compound, system, functional, remark, reaction energy from total electronic energies [eV], "Δ_rG at 200 °C, p_i = 1 bar for every gas [eV]", "Δ_rG at 300 °C, p_i = 1 bar for every gas [eV]", "Δ_rG at 400 °C, p_i = 1 bar for every gas [eV]"
reaction MoCl5(g) + 5/2 CH3OH(g) → Mo(s) + 5/2 HCHO(g) + 5 HCl(g), -, r2SCAN+rVV10//rev-vdW-DF2, "this method missed its lab check, putting depositions too far uphill", 4.10, 0.95, 0.43, -0.08
reaction Ru(CH2CHCHCH2)(PhEt)(g) → Ru(s) + PhEt(g) + CH2CHCHCH2(g), PhEt: ethylbenzene, r2SCAN+rVV10//rev-vdW-DF2, "this method missed its lab check, putting depositions too far uphill", -0.69, -1.65, -1.85, -2.04